Calculated properties

| compound | symmetry | method | density of states within about 0.4 eV of the Fermi level [states/eV per atom] |
|---|---|---|---|
| GaRhLi2 | #216 | DFT-HSE06 | 0.243 |